Task: estimate the r²SCAN+U result for VWO$_4$ (vanadium tungsten oxide) [No. 2] (remark: without LO-TO splitting).
Answer: highest phonon wavenumber at q = 0 (without LO–TO splitting) 808 cm-1